r²SCAN+rVV10 gives 6-atom iron cluster on the (110) surface of tungsten (lowest-energy 2D structure, lying flat) a smallest Fe-Fe separation within the cluster of 2.54 angstrom, a closest contact with a surface W atom of 2.41 angstrom, a cluster net charge from Bader analysis of -0.16 e, a net spin magnetisation of the cluster by Hirshfeld partitioning of 18.2 Bohr magnetons and a cluster adhesion energy referenced to the unrelaxed gas-phase cluster in its supported shape (positive means bound) of 18.45 eV.
HSE06 on r²SCAN geometries gives an O atom (bonded to 3 In and 1 Ga at 1.84 to 2.41 Å) in a-InGaZnO (In:Ga:Zn = 1:3:2) (quenched, defect-free, sample ID 3) (remark: such values missed their lab check; a learned potential made the glass) a ¹⁷O QCC (C_Q) of -2.70 MHz.
RPBE//r²SCAN+rVV10 gives the reaction SiHCl3(g) → SiHCl2* + Cl* (dissociative adsorption) at two neighbouring atoms of a step's edge (bare Si and bare Si) on H-covered 4H-SiC(000-1) with bilayer steps, apart from the reacting sites (2.62 nm² surface cell) (remark: r2SCAN+rVV10 missed its lab check on barriers; a lower path may exist; a spin crossing wasn't calculated; a structure isn't fully relaxed; its electronic state is in doubt) a transition-state energy relative to the separated reactants of 0.53 eV.
DFT-LDA predicts that HfO2 (polar orthorhombic Pca2₁) doped with Nd on 6.25% of the cation sublattice and charge-balanced by vacancies on 1.56% of O sites (single-domain (111) epitaxial film at -2% in-plane biaxial strain, single Hf30Nd2O63 SQS, 1 ∥ long axis, 3 ∥ polarization defined relative to the fluorite phase) (remark: not checked against measurements) has a d33,f along the film normal of -3.49 pm/V.
binary-encounter-Bethe (BEB) theory on Hartree-Fock orbitals with an ωB97M-V threshold predicts that gaseous BH3(NCMe) (name: (acetonitrile)trihydridoboron) (remark: not checked against measurements) has a rate coefficient for ionization by electron impact (Maxwell–Boltzmann distribution, k_BT_e = 2 eV) of 2.5e-16 m³/s, a rate coefficient for ionization by electron impact (Maxwell–Boltzmann distribution, k_BT_e = 3 eV) of 2e-15 m³/s, a rate coefficient for ionization by electron impact (Maxwell–Boltzmann distribution, k_BT_e = 5 eV) of 1.3e-14 m³/s and a rate coefficient for ionization by electron impact (Maxwell–Boltzmann distribution, k_BT_e = 10 eV) of 6.4e-14 m³/s.
r²SCAN on r²SCAN+rVV10 geometries predicts that one CH4 molecule in SiBCN glass (H atomic fraction 8%, model stoichiometry Si28B24N54C8H10) (guest in the most stable position of one cell, its centre 3.09 Å from the nearest atom of the empty glass, nearest guest–host pair H–H at 2.58 Å) (remark: not checked against measurements; the glass is a bond-switching model; for the intact gas, which may also react with the glass) has an E(host + dissolved gas) − E(host) − E(free gas) of -0.15 eV.
r²SCAN-D4//ωB97X-D3(BJ) gives gaseous WF5(NCO) (name: pentafluoro(isocyanato)tungsten) (remark: not checked against measurements) a vertical ionisation energy (VIE) of 12.08 eV, an adiabatic ionization potential of 11.21 eV, an electron affinity (vertical) of 2.48 eV, an adiabatic electron affinity of 2.87 eV and a vertical photodetachment energy of the anion of 3.30 eV.
r2SCAN meta-GGA predicts that Mg(i) in ζ-niobia has a net atomic charge of Mg from Bader analysis, defect charge state +2 of 1.75 e.